DFT results

formula, symmetry, functional, remark, longitudinal sound velocity vl (polycrystalline) [km s⁻¹], shear sound speed (polycrystalline) [km s⁻¹], θD from the mean sound velocity [K]
Ta2SiGe, Amm2, DFT (PBEsol), -, 4.698, 2.241, 300.0
O3 Pd4 S1, #121, DFT (r2SCAN), -, 5.106, 2.007, 281.4
Ta2WCu, Fm-3m, SevenNet-0 (machine-learned potential), -, 3.815, 1.095, 147.0
Ta-Pt-Tl compound TaPtTl, #216, PET-OMat-S (machine-learned potential), -, 3.769, 1.868, 226.1
Sc-Ru-Ir compound Sc₄RuIr₃, #229, DFT (PBEsol), -, 5.150, 2.783, 366.1
rubidium magnesium mercury fluoride (Rb₂MgHgF₆), #225, PET-MAD-S 1.6 (machine-learned potential), -, 4.269, 2.107, 281.0
titanium lead boride (Ti₃PbB), #221, PET-OMat-S (machine-learned potential), -, 5.432, 3.033, 394.9
potassium sodium phosphide (K₂NaP), #216, PET-OMat-S (machine-learned potential), -, 3.266, 1.115, 124.2
Ti-Pt-Co-Al compound TiPtCoAl, #216, PET-OMat-S (machine-learned potential), not the ground state, 5.210, 2.643, 364.7
Ca4Pd, Pm-3m, PET-OMat-S (machine-learned potential), -, 4.296, 2.451, 243.6
Be-Ir-Tl compound Be₄IrTl, #216, PET-OMAD-S (machine-learned potential), -, 4.862, 2.615, 391.2
Mo-W-Rh compound MoWRh₆, #187, DFT (PBEsol), -, 6.219, 3.397, 470.0